ωB97X-D3(BJ) gives gaseous PdH(acac)⁺ (doublet, rearranged, cation of: (acetylacetonato)hydridopalladium) a shortest Pd-H distance of 2.932 Å and a shortest Pd-O distance of 2.061 Å.